Simulation summary

At the r2SCAN level, MgGa2O2 in P3m1 shows a ΔH_f of -1.77 eV atom⁻¹.

According to r2SCAN, monoclinic Sc4N in P2/m has a ΔH_f of -0.85 eV atom⁻¹.